In-Ga-O in the amorphous phase (In:Ga at. ratio 2:1), In atom (bonded to 5 O at 2.04 to 2.21 Å), pristine, quenched model 6; r2SCAN with semicore states (remark: such values missed their lab check, which had only other elements; a learned potential made the glass); ¹¹⁵In quadrupolar coupling constant C_Q 262 MHz
amorphous In-Ga-Zn-O (In:Ga:Zn = 4:1:1), In atom (bonded to 6 O; to 5 O without the defect; 1.99 Å from the defect) at an O vacancy (charge +2; the missing O was bonded to 2 In and 1 Ga; nearest metals In at 2.0 Å, Ga at 2.1 Å, In at 2.7 Å, Zn at 3.1 Å and Ga at 3.1 Å); LAK on r2SCAN geometries (remark: such values missed their lab check, which had only other elements; a learned potential made the glass); ¹¹⁵In quadrupolar coupling constant C_Q 144 MHz
In-Zn-O in the amorphous phase (In:Zn at. ratio 2:1), In atom (bonded to 6 O; 3.68 Å from the defect) at interstitial H (charge -1; as H on metal; nearest metals Zn at 1.8 Å, In at 1.9 Å, Zn at 2.3 Å, Zn at 2.9 Å and In at 3.5 Å); HSE06 on r2SCAN geometries (remark: such values missed their lab check, which had only other elements; a learned potential made the glass; usually not the lowest form at this charge); ¹¹⁵In quadrupolar coupling constant C_Q -72 MHz
amorphous In-Ga-Zn-O (In:Ga:Zn = 5:1:6), In atom (bonded to 5 O at 2.09 to 2.29 Å), pristine, quenched model 6; LAK on r2SCAN geometries (remark: such values missed their lab check, which had only other elements; a learned potential made the glass); ¹¹⁵In quadrupolar coupling constant C_Q 205 MHz
amorphous In-Ga-Zn-O (In:Ga:Zn = 2:3:1), In atom (bonded to 5 O at 2.08 to 2.25 Å), pristine, quenched model 5; LAK on r2SCAN geometries (remark: such values missed their lab check, which had only other elements; a learned potential made the glass); ¹¹⁵In quadrupolar coupling constant C_Q -256 MHz
In-Zn-O in the amorphous phase (In:Zn at. ratio 1:5), In atom (bonded to 5 O; 3.90 Å from the defect) at an O vacancy holding one H (charge +1; as H on metal; the missing O was bonded to 1 In and 3 Zn; nearest metals Zn at 2.0 Å, Zn at 2.2 Å, In at 2.6 Å, Zn at 2.7 Å and Zn at 3.2 Å); HSE06 on r2SCAN geometries (remark: such values missed their lab check, which had only other elements; a learned potential made the glass); ¹¹⁵In quadrupolar coupling constant C_Q -163 MHz
amorphous In-Ga-Zn-O (In:Ga:Zn = 3:2:1), In atom (bonded to 5 O; 3.88 Å from the defect) at an O vacancy with one H 2.8 Å away (charge -1; as H on metal; the missing O was bonded to 4 In; the metals nearest to the vacant site are In at 1.7 Å, In at 2.0 Å, In at 2.2 Å, In at 2.4 Å and Ga at 3.4 Å); LAK on r2SCAN geometries (remark: such values missed their lab check, which had only other elements; a learned potential made the glass; it may ionize in a larger cell; metals trap two of the electrons, and in HSE06 such forms are almost never as stable as charge +1); ¹¹⁵In quadrupolar coupling constant C_Q 236 MHz
In-Ga-O in the amorphous phase (In:Ga at. ratio 1:5), In atom (bonded to 6 O; 2.71 Å from the defect) at interstitial H (charge +1; as a hydroxyl; nearest metals Ga at 2.5 Å, Ga at 2.6 Å, In at 2.7 Å, Ga at 3.2 Å and Ga at 3.4 Å); r²SCAN (remark: such values missed their lab check, which had only other elements; a learned potential made the glass; includes a lasting rearrangement of the glass); ¹¹⁵In quadrupolar coupling constant C_Q 135 MHz; asymmetry parameter η of the electric field gradient tensor 0.47
In-Zn-O in the amorphous phase (In:Zn at. ratio 5:1), In atom (bonded to 6 O at 2.03 to 2.33 Å), pristine, quenched model 7; r2SCAN with semicore states (remark: such values missed their lab check, which had only other elements; a learned potential made the glass; the sign means little, as η is near 1); ¹¹⁵In quadrupolar coupling constant C_Q 229 MHz
amorphous In-Ga-Zn-O (In:Ga:Zn = 10:1:1), In atom (bonded to 5 O; 3.85 Å from the defect) at an O vacancy holding one H (charge -1; as H on metal; the missing O was bonded to 4 In; nearest metals In at 2.0 Å, In at 2.5 Å, In at 2.5 Å, Ga at 2.7 Å and In at 3.2 Å); LAK on r2SCAN geometries (remark: such values missed their lab check, which had only other elements; a learned potential made the glass; it may ionize in a larger cell; metals trap two of the electrons, and in HSE06 such forms are almost never as stable as charge +1; includes a lasting rearrangement of the glass); ¹¹⁵In quadrupolar coupling constant C_Q 119 MHz
In-Ga-O in the amorphous phase (In:Ga at. ratio 3:1), In atom (bonded to 5 O; to 6 O without the defect; 2.24 Å from the defect) at an O vacancy holding one H (charge -1; as H on metal; the missing O was bonded to 4 In; nearest metals In at 1.7 Å, In at 2.3 Å, In at 2.4 Å, In at 2.7 Å and In at 3.2 Å); r²SCAN (remark: such values missed their lab check, which had only other elements; a learned potential made the glass; it may ionize in a larger cell; metals trap two of the electrons, and in HSE06 such forms are almost never as stable as charge +1); ¹¹⁵In quadrupolar coupling constant C_Q 162 MHz; asymmetry parameter η of the electric field gradient tensor 0.75
In-Zn-O in the amorphous phase (In:Zn at. ratio 1:1), In atom (bonded to 5 O; 3.76 Å from the defect) at an O vacancy (charge 0; the missing O was bonded to 1 In and 3 Zn; nearest metals In at 1.5 Å, Zn at 1.9 Å, Zn at 2.2 Å, Zn at 2.9 Å and Zn at 3.3 Å); HSE06 on r2SCAN geometries (remark: such values missed their lab check, which had only other elements; a learned potential made the glass); ¹¹⁵In quadrupolar coupling constant C_Q 179 MHz
In-Zn-O in the amorphous phase (In:Zn at. ratio 1:2), In atom (bonded to 4 O; to 5 O without the defect; 2.13 Å from the defect) at an O vacancy (charge 0; the missing O was bonded to 2 In and 1 Zn; nearest metals In at 1.6 Å, Zn at 1.6 Å, In at 2.1 Å, Zn at 2.9 Å and Zn at 3.2 Å); r²SCAN (remark: such values missed their lab check, which had only other elements; a learned potential made the glass); ¹¹⁵In quadrupolar coupling constant C_Q 236 MHz; asymmetry parameter η of the electric field gradient tensor 0.54
amorphous In2O3, In atom (bonded to 5 O; 3.13 Å from the defect) at an O vacancy holding one H (charge -1; as H on metal; the missing O was bonded to 4 In; nearest metals In at 1.9 Å, In at 2.2 Å, In at 2.4 Å, In at 2.4 Å and In at 3.4 Å); HSE06 on r2SCAN geometries (remark: such values missed their lab check, which had only other elements; a learned potential made the glass; it may ionize in a larger cell; metals trap two of the electrons, and in HSE06 such forms are almost never as stable as charge +1; includes a lasting rearrangement of the glass); ¹¹⁵In quadrupolar coupling constant C_Q 262 MHz
amorphous In-Ga-Zn-O (In:Ga:Zn = 2:1:3), In atom (bonded to 6 O at 2.14 to 2.26 Å), pristine, quenched model 3; LAK on r2SCAN geometries (remark: such values missed their lab check, which had only other elements; a learned potential made the glass); ¹¹⁵In quadrupolar coupling constant C_Q 150 MHz
amorphous In-Ga-Zn-O (In:Ga:Zn = 3:1:1), In atom (bonded to 5 O; to 6 O without the defect; 2.50 Å from the defect) at an O vacancy (charge +2; the missing O was bonded to 2 In, 1 Ga and 1 Zn; nearest metals Zn at 2.3 Å, In at 2.5 Å, In at 2.7 Å, Ga at 2.9 Å and In at 3.1 Å); r²SCAN (remark: such values missed their lab check, which had only other elements; a learned potential made the glass); ¹¹⁵In quadrupolar coupling constant C_Q 267 MHz; asymmetry parameter η of the electric field gradient tensor 0.88
amorphous In-Ga-Zn-O (In:Ga:Zn = 3:1:2), In atom (bonded to 6 O; to 5 O without the defect; 3.85 Å from the defect) at an O vacancy with one H 4.0 Å away (charge -1; as H on metal; the missing O was bonded to 2 In and 2 Zn; the metals nearest to the vacant site are In at 1.3 Å, In at 1.7 Å, In at 2.8 Å, Zn at 3.8 Å and Ga at 3.8 Å); LAK on r2SCAN geometries (remark: such values missed their lab check, which had only other elements; a learned potential made the glass; metals trap two of the electrons, and in HSE06 such forms are almost never as stable as charge +1); ¹¹⁵In quadrupolar coupling constant C_Q 183 MHz
amorphous In-Ga-Zn-O (In:Ga:Zn = 2:1:1), In atom (bonded to 6 O; 3.91 Å from the defect) at an O vacancy holding one H (charge -1; as H on metal; the missing O was bonded to 1 In, 1 Ga and 1 Zn; nearest metals Ga at 1.5 Å, In at 1.8 Å, Zn at 2.1 Å, In at 3.6 Å and In at 3.6 Å); HSE06 on r2SCAN geometries (remark: such values missed their lab check, which had only other elements; a learned potential made the glass; it may ionize in a larger cell; metals trap two of the electrons, and in HSE06 such forms are almost never as stable as charge +1); ¹¹⁵In quadrupolar coupling constant C_Q -111 MHz
amorphous In-Ga-Zn-O (In:Ga:Zn = 1:4:1), In atom (bonded to 5 O; 3.09 Å from the defect) at interstitial H (charge -1; as H on metal; nearest metals Ga at 1.6 Å, Zn at 1.8 Å, Ga at 2.8 Å, Ga at 2.9 Å and In at 3.1 Å); r²SCAN (remark: such values missed their lab check, which had only other elements; a learned potential made the glass; usually not the lowest form at this charge; includes a lasting rearrangement of the glass; the sign means little, as η is near 1); ¹¹⁵In quadrupolar coupling constant C_Q -130 MHz; asymmetry parameter η of the electric field gradient tensor 1
In-Ga-O in the amorphous phase (In:Ga at. ratio 1:1), In atom (bonded to 6 O at 2.11 to 2.28 Å), pristine, quenched model 7; r2SCAN with semicore states (remark: such values missed their lab check, which had only other elements; a learned potential made the glass); ¹¹⁵In quadrupolar coupling constant C_Q 132 MHz
glassy InGaZnO₄, In atom (bonded to 6 O; 3.31 Å from the defect) at an O vacancy (charge +2; the missing O was bonded to 3 In; nearest metals In at 2.1 Å, In at 2.2 Å, In at 2.4 Å, Ga at 3.2 Å and In at 3.3 Å); LAK on r2SCAN geometries (remark: such values missed their lab check, which had only other elements; a learned potential made the glass); ¹¹⁵In quadrupolar coupling constant C_Q 120 MHz
amorphous In-Ga-Zn-O (In:Ga:Zn = 1:2:1), In atom (bonded to 6 O at 2.06 to 2.59 Å), pristine, quenched model 8; r2SCAN with semicore states (remark: such values missed their lab check, which had only other elements; a learned potential made the glass); ¹¹⁵In quadrupolar coupling constant C_Q 228 MHz